Calculated properties

1. InTe$_{2}$ in P$\bar{3}$m1: MS-B86bl electronic density of states near the Fermi level (within about 0.2 eV) 0.586 states/eV per atom, ⟨v$_{F}$⟩ 7.504 10⁵ m/s
2. ordered Ta$_{0.5}$Nb$_{0.5}$As in Pc: r2SCAN volumetric mass density 10.06 g/cm^3, average distance from each atom to its closest neighbor 2.616 Å, unit-cell parameter a 4.882 Å, lattice parameter b 4.883 Å, cell length c 6.354 Å, β angle of the conventional unit cell 112.6 °
3. ordered In$_{0.4}$Ga$_{0.4}$Al$_{0.2}$Sb in C222$_{1}$, +1% (001) biaxial strain: SCAN0 computed direct gap E$_{g}$,dir 1.079 eV
4. ordered Al$_{0.5}$In$_{0.5}$S in R$\bar{3}$m, constrained to the ScInS$_{2}$ lattice: PET-MAD-S 1.6 (machine-learned potential) compression modulus 38 GPa